DFT results

CaNiCu2 (R3m) was studied in PET-OMat-S (machine-learned potential), where its softest optical mode frequency at q = 0 (negative if unstable) equals 92.80 cm-1.
In3BiTa4O16 (P1, No. 1) was studied in r²SCAN, where its density equals 8.498 g/cm^3, its mean nearest-neighbour distance equals 1.967 angstrom, its unit cell dimension a equals 5.273 angstrom, its unit cell dimension b equals 7.564 angstrom, its unit-cell edge length c equals 7.643 angstrom and its avg. distance from Bi to its 7 NNs equals 2.437 angstrom.